Simulation summary

MgIn2SnO6 (R3) / HSE06 / enthalpy of formation: -1.9 eV per atom
NaMg5CdInO8 (P-1) / r2SCAN / enthalpy of formation: -2.4 eV per atom
La7Mo7O30 (R3) / r2SCAN+U / enthalpy of formation: -2.8 eV per atom
Hg3S2O7 (C2) / rev-vdW-DF2 / enthalpy of formation: -1.0 eV per atom
α-Mg3Sb2 / optB86b-vdW / enthalpy of formation: -0.4 eV per atom [experiment: formation enthalpy -71.74 kcal/mol, or -0.6222 eV/atom (α, 298 K)]
ZnAlP2N5 (Cm) / r2SCAN / enthalpy of formation: -0.7 eV per atom
N2S4O2 (P-1) / r2SCAN+rVV10 / enthalpy of formation: -0.1 eV per atom
Tl2ICl (I-4m2) / r2SCAN+rVV10 / enthalpy of formation: -0.9 eV per atom
BaCd2As2 (I4/mmm) / HSE06+D3 / enthalpy of formation: -0.7 eV per atom
TiSe3O8 (Ia-3) / r2SCAN+rVV10 / enthalpy of formation: -1.4 eV per atom
Li3Be2ZnAs3 (P3m1) / r2SCAN / enthalpy of formation: -0.5 eV per atom
δ-FeAl3Si2 (Pbcn) / r2SCAN / enthalpy of formation: -0.1 eV per atom
Y4BS3 (Pm-3m) / r2SCAN / enthalpy of formation: -1.8 eV per atom
Sr6CaBi2F10 (I4/mmm) / r2SCAN / enthalpy of formation: -3.6 eV per atom
Nb2I5Br (Pmmn) / r2SCAN+rVV10 / enthalpy of formation: -0.7 eV per atom
Ca4SnTe5 (I4/mmm) / r2SCAN+rVV10 / enthalpy of formation: -1.6 eV per atom